The reaction HfCl4 → HfCl3* + Cl* at a full inhibitor layer of butyl(dimethylamino)dimethylsilane (bound by SiMe2(nBu)(NMe2) → SiC8H20N* + ½ H2; 1.3 per nm²), less one molecule per cell, on bare Cu(111) (1.48 nm² cell) was studied in r2SCAN+rVV10, where its Bader charge of the reacting Cu atom at the transition state equals 0.01 e, its Bader charge of the reacting Hf atom at the transition state equals 2.18 e and its Bader charge of the reacting Cl atom at the transition state equals -0.58 e.